Calculated properties

ScAl2N3 [P3m1], neutral vacant aluminum site (VAl) (site 2 of 4), 48-atom supercell, elemental reference states; DFT (PBEsol); ΔEf 8.83 eV
Hf2Ta3Mo3C8 [P1], neutral tantalum antisite on the hafnium site (TaHf) (site 1 of 2), 32-atom supercell, elemental reference states; r2SCAN+SOC (remark: doubtful: it includes the strain energy of another functional's geometry); ΔEf 0.76 eV
NbVMo8Si6 [C2], neutral niobium antisite on the molybdenum site (Nb_Mo), 32-atom supercell, elemental reference states; hybrid DFT (HSE06) (remark: doubtful: it includes the strain energy of another functional's geometry); ΔEf -0.68 eV
BaMg2S3 [Immm], neutral vacant barium site (VBa), 30-atom supercell, elemental reference states; r2SCAN+D3(BJ)-ATM; ΔEf 7.91 eV
PbSn3Se4 [Cmmm], neutral oxygen interstitial (O_i), 32-atom supercell, elemental reference states; DFT-LDA (remark: doubtful: it includes the strain energy of another functional's geometry); ΔEf -0.87 eV
W2MoSe2Te4 [P3m1], neutral vacant molybdenum site (VMo), 36-atom supercell, elemental reference states; hybrid DFT (HSE06) (remark: doubtful: it includes the strain energy of another functional's geometry); ΔEf 3.69 eV
Pt5PdZn2 [Pbam], neutral zinc antisite on the platinum site (ZnPt) (site 3 of 3), 32-atom supercell, elemental reference states; DFT (PBEsol); ΔEf -0.68 eV
Li2PdSb [F-43m], neutral vacant antimony site (VSb), 32-atom supercell, elemental reference states; mBEEF (remark: doubtful: it includes the strain energy of another functional's geometry); ΔEf 2.48 eV